Task: estimate the r2SCAN+D4 result for a (11-20)-oriented surface of Li4AgCuSb2 in No. 160 (11.5 Å thick layer).
Answer: E_surf 0.6 J/m^2

Task: estimate the GGA-PBEsol result for a 2D sheet of ordered GeS0.25Se0.75.
Answer: a 3.899 Å, b-axis lattice constant 8.074 Å and thickness d from the bottommost to the topmost atom 2.670 Å

Q: What does GGA-PBEsol give for Ca replacing Na (Ca_Na) in Na2PdC2 in No. 164 (-1.2% biaxial strain in the (0001) plane (indexed on the ordered cell), 1 in 12)?
A: The a is 4.405 Å, the c-axis lattice parameter is 5.220 Å, the mean dopant-site bond length (CN = 3) is 2.546 Å and the ΔV_atom/V_atom is -0.096 %.

Q: What does HSE06@PBE give for a 2D sheet of HfSSe in No. 156 (3 layers thick)?
A: The ionization potential is 6.2 eV.